Within r2SCAN+SOC, the (010) surface of Cu2HgSiSeTe3 [Cm] (12.8 Å film) (remark: doubtful: the cells may differ in a second way, such as a distortion that only some of them made, so their differences needn't come from the stated change) is found to have a calculated direct band gap of 0.509 eV.